{"compound": "Mg3Gd2Ni2", "space_group": "Cmmm", "system": "(110) surface, 7.6 Å film", "method": "HISS", "net moment [μB/atom]": 2.15}
{"compound": "SnGeSSe3", "space_group": "P3m1", "system": "Sb substituting for Sn (next to 3 S and 3 Se), 16.7% Sb", "method": "rVV10", "remark": "doubtful: it relaxed to a cell whose proportions differ from the given one's by over 8%", "computed gap between filled and empty levels [eV]": 0.000}
{"compound": "RuFeP₄", "space_group": "P2/m, no. 10", "system": "neutral antisite Ru on the Fe sublattice, 24-atom cell, μi = μi(pure element)", "method": "r2SCAN meta-GGA", "defect formation energy [eV]": -0.72}
{"compound": "YFeAl₄", "space_group": "Pmma, no. 51", "system": "Ti substitutional on Y, 1-in-4 replacement", "method": "TPSS", "remark": "doubtful: it includes the strain energy of another functional's geometry", "substitution energy [eV]": 1.41}
{"compound": "CrTiHfN3", "space_group": "P3m1", "method": "HSE06 hybrid DFT", "remark": "not the ground state", "density of states within about 0.2 eV of the Fermi level [states/eV per atom]": 0.222, "spin polarisation near the Fermi level [%]": -14.77, "largest spin moment on one atom [μB]": 2.338}
{"compound": "ordered W₀.₇₅Mo₀.₂₅Si₂", "space_group": "P4/mmm, no. 123", "method": "r2SCAN meta-GGA", "density of states within about 0.4 eV of the Fermi level [states/eV per atom]": 0.102}
{"compound": "Nb₅TiC₆", "space_group": "C2/m, no. 12", "system": "neutral missing Nb atom (site 3 of 3), supercell size: 36 atoms", "method": "r2SCAN meta-GGA", "density of states within about 0.4 eV of the Fermi level [states/eV per atom]": 0.286}
{"compound": "Ir₂CoNiAl₄", "space_group": "P4/mmm, no. 123", "system": "Au substitutional on Ni, 1-in-4 replacement", "method": "PBEsol+SOC", "density of states within about 0.4 eV of the Fermi level [states/eV per atom]": 0.413, "net spin moment of the cell [μB]": 1.939, "largest spin moment on one atom [μB]": 0.502, "largest orbital moment on one atom, in size [μB]": 0.008}
{"compound": "Ir₄PtCu", "space_group": "Amm2, no. 38", "method": "DFT-LDA", "density of states within about 0.4 eV of the Fermi level [states/eV per atom]": 1.247}
{"compound": "CaIrGa3", "space_group": "I4mm", "system": "(100) surface, 4.2 Å film", "method": "r2SCAN meta-GGA", "computed band gap [eV]": 0.00}
{"compound": "Ag₂SnSTe₂(100) surface", "space_group": "Cmc2₁, no. 36", "system": "film thickness 13.2 Å", "method": "TASK", "electron affinity [eV]": 4.13}
{"compound": "Li₂MnTeO₆(100) surface", "space_group": "C2, no. 5", "system": "film thickness 4.7 Å", "method": "HISS", "remark": "doubtful: it includes the strain energy of another functional's geometry", "surface energy [J/m2]": 0.99}
{"compound": "Rb2MnHgCl6", "space_group": "Fm-3m", "system": "(100) surface, 10.8 Å film", "method": "GGA-PBEsol", "remark": "not the ground state", "largest spin moment on one atom [μB]": 4.276}
{"compound": "Ni₅As", "space_group": "C2/m, no. 12", "system": "Zn substitutional on As, 1-in-6 replacement", "method": "r²SCAN+rVV10", "remark": "doubtful: it includes the strain energy of another functional's geometry", "substitution energy [eV]": 0.04}
{"compound": "Cu₂CdSiS₄(100) surface", "space_group": "I4̄2m, no. 121", "system": "film thickness 13.5 Å", "experimental value": "bulk Cu2CdSiS4 (orthorhombic, Pmn21): band gap = 2.45 eV", "method": "HSE06 hybrid DFT", "computed smallest direct gap [eV]": 2.063}
{"compound": "VRu₄Si₃", "space_group": "P4/mmm, no. 123", "method": "r2SCAN meta-GGA", "density of states within about 0.4 eV of the Fermi level [states/eV per atom]": 0.377, "spin polarisation near the Fermi level [%]": 72.14, "largest spin moment on one atom [μB]": 1.141}
{"compound": "B2 CoFe", "space_group": "Pm-3m", "system": "Ge substituting for Co, 1 in 16", "method": "GGA-PBEsol", "density of states within about 0.4 eV of the Fermi level [states/eV per atom]": 0.936, "spin polarisation near the Fermi level [%]": -62.90, "net spin moment of the cell [μB]": 68, "largest spin moment on one atom [μB]": 2.693}
{"compound": "MgHgSn2P4", "space_group": "I-4", "system": "Se substituting for P, 1 in 16", "method": "TASK", "computed widest gap near the Fermi level [eV]": 1.339, "computed gap between filled and empty levels [eV]": 0.000}
{"compound": "NbVB", "space_group": "I4/mmm", "system": "(001) surface, 6.5 Å film", "method": "WC", "density of states within about 0.2 eV of the Fermi level [states/eV per atom]": 0.715}
{"compound": "PtNi3Al4", "space_group": "I4/mmm", "system": "(100) surface, 10.3 Å film", "method": "PET-OMat-S (machine-learned potential)", "surface energy [J/m2]": 1.40}
{"compound": "MnCrGa", "space_group": "Fmm2, no. 42", "method": "MACE-MPA-0 (machine-learned potential)", "volume [Å³/atom]": 12.6}
{"compound": "PbCo₂F₆", "space_group": "P3̄1m, no. 162", "system": "neutral Pb self-interstitial, supercell size: 27 atoms", "method": "HSE06 hybrid DFT", "net spin moment of the cell [μB]": 18, "largest spin moment on one atom [μB]": 2.768}
{"compound": "Sc₄VRu₅", "space_group": "P4/mmm, no. 123", "system": "neutral missing Ru atom (site 1 of 3), supercell size: 40 atoms", "method": "r2SCAN meta-GGA", "density of states within about 0.4 eV of the Fermi level [states/eV per atom]": 0.580}
{"compound": "Mg₂PdZn₅", "space_group": "I4/mmm, no. 139", "system": "neutral missing Pd atom, 32-atom cell, μi = μi(pure element)", "method": "MACE-MPA-0 (machine-learned potential)", "defect formation energy [eV]": 1.73}